{"formula": "AgAlTe2", "sg": "I-42d", "xc": "AFQMC on cohesion (with the RPA's size correction)", "AFQMC cohesive energy [eV/atom]": 3.257, "ratio of the correlation contribution to the total cohesive energy [%]": 45}
{"formula": "stannite Cu2CdSiTe4", "sg": "I-42m", "xc": "HSE06", "calculated E_gap [eV]": 1.3}
{"formula": "kagome Fe3Sn2", "xc": "r2SCAN", "E_form [eV/atom]": 0.1}
{"formula": "monoclinic Fe3Co7", "sg": "C2/m", "case": "(31-2) slab", "xc": "r2SCAN", "vacuum work function [eV]": 4.9}
{"formula": "CuCdF4", "sg": "P21/c", "xc": "r²SCAN+U", "remark": "the magnetic order is undecided", "net magnetic moment μ [μB/atom]": 0.2}
{"formula": "NiVO4", "sg": "Cmcm", "xc": "r2SCAN", "V/N [Å³/atom]": 11}
{"formula": "orthorhombic perovskite ScCrO3", "xc": "r²SCAN+DMFT on the frontier bands at 600 K", "instantaneous local magnetic moment along one axis from DMFT on the frontier bands [μB]": 2.99}
{"formula": "orthorhombic ScWO4", "sg": "Cmmm", "xc": "r²SCAN+U", "calculated density [g cm⁻³]": 6.93, "ΔE vs. competing phases [meV atom⁻¹]": -14}
{"formula": "monoclinic NbTe4Br", "sg": "C2/c", "xc": "HSE06", "calculated E_gap [eV]": 0.7}
{"formula": "Ag8Se", "sg": "I4/mmm", "xc": "r2SCAN", "E_form [eV/atom]": 0.0}
{"formula": "rhombohedral MgCrF6", "sg": "R-3", "case": "species: F2, start: crystal", "xc": "r²SCANh", "reaction energy for F2 evolution [eV per molecule]": 2.21, "first-stage gravimetric F2 release capacity [%]": 10}
{"formula": "orthorhombic Hf3Zn5", "sg": "Cmcm", "case": "(110) slab", "xc": "r2SCAN", "surface energy per unit area [J/m2]": 1.7}